{"formula": "AlTlPo2", "sg": "I4/mcm, no. 140", "case": "(101) surface plane, 8.1 Å thick film", "xc": "GGA-PBEsol", "surface energy [J/m²]": 0.4}
{"formula": "NiCr4V5", "sg": "P4/mmm, no. 123", "case": "(101) surface plane, 8.5 Å thick film", "xc": "HISS", "remark": "doubtful: it includes the strain energy of another functional's geometry", "surface energy [J/m²]": 3.1}
{"formula": "Cu9NiPt2", "sg": "P-3m1, no. 164", "case": "(0001) surface plane, 18.8 Å thick film", "xc": "SevenNet-0 (machine-learned potential)", "surface energy [J/m²]": 1.3}
{"formula": "VTaB3", "sg": "Cmcm, no. 63", "case": "(001) surface plane, 7.6 Å thick film", "xc": "PET-MAD-S 1.6 (machine-learned potential)", "surface energy [J/m²]": 3.4}